Computed values

In₄NSb₃ in Cm
functional: PET-OMat-S (machine-learned potential)
volume per atom: 30.3 Å³/atom

Cd3Mg2SeTe4 in I-4m2, at 4 GPa
functional: AM05
volume per atom: 30.1 Å³/atom

ordered CdSe₀.₅Te₀.₅ in R3m, +2% uniaxial strain along [0001]
functional: CHGNet 0.3.0+D3(BJ) (machine-learned potential)
volume per atom: 31.4 Å³/atom

NbMo₂Si₆ in C222
functional: SevenNet-0 (machine-learned potential)
volume per atom: 14.0 Å³/atom

MgIrNi₂C in P4/mmm
functional: DFT (r2SCAN)
volume per atom: 11.8 Å³/atom

La₇In in Fm3̄m, +3% uniaxial strain along [110]
functional: AM05
volume per atom: 33.2 Å³/atom

SrMnRhP₂ in I4̄m2
functional: PET-OMat-S (machine-learned potential)
volume per atom: 17.9 Å³/atom

Mg₂Pt in I4/mcm
functional: BEEF-vdW
volume per atom: 19.4 Å³/atom

TaBrCl in P3m1
functional: r2SCAN+D3(BJ)
remark: doubtful: the cells may be in different spin or electronic states, so their differences needn't come from the stated change
volume per atom: 20.7 Å³/atom

Ta₂NbPt in P4/mmm
functional: DFT (PBEsol)
volume per atom: 16.8 Å³/atom

BaInGeH in P3m1
functional: PET-OMAD-S (machine-learned potential)
volume per atom: 23.1 Å³/atom

Sn₂TaSb₃O₁₂ in P1
functional: DFT (PBEsol)
volume per atom: 12.8 Å³/atom